DFT results

* interstitial hydrogen in amorphous InGaZnO$_{4}$ quenched at 3 K/ps, 168-atom supercell, sample 1: HSE06 (relaxed in HSE06) + transition-state theory with r²SCAN prefactors (remark: a learned potential made the glass; the activation energy is too high, to judge by measurements; corrected for the glass's own relaxation) E$_{a}$ from an Arrhenius fit of the defect diffusivity over 100–400 °C, charge state +1 1.38 eV, log10 of the frequency factor D$_{0}$ for diffusion in cm²/s, charge +1, 100–400 °C -0.5